## NbRu2RhAl2 (P2/m)
rev-vdW-DF2 results
volume: 14 Å³/atom

## molybdenum disilicide (MoSi2) (P4/mmm, #123), on the lattice of FeSi2
HSE06 results
density of states within about 0.2 eV of the Fermi level: 0.416 states/eV per atom
mean Fermi velocity: 5.101 10⁵ m/s

## Be2Hg2Se3Te (R3m, #160)
HSE06 results
remark: doubtful: the gap is so narrow that the bands may be inverted
hole mass (harmonic mean over directions): 0.138 m_e

## δ′-dititanium nitride, +1% biaxial strain in the (001) plane
HSE06 results
calculated band gap: 0.0 eV

## cesium barium gallium chloride CsBaGaCl6 (P312, #149)
PBEsol results
energy of formation: -1.8 eV/atom

## Ta4GeSn3 (P-43m, #215)
PET-OMat-S (machine-learned potential) results
volume: 30 Å³/atom

## NaRhSSe (R3m, #160)
PBEsol results
remark: doubtful: two programs disagree under PBEsol
lattice thermal conductivity along the c axis at 300 K: 1.522 W/(m K)

## Ga4PAsSb2 (Pmm2), -1.5% uniaxial strain along [010]
HSE06 results
remark: without LO-TO splitting
top optical phonon: 339 cm-1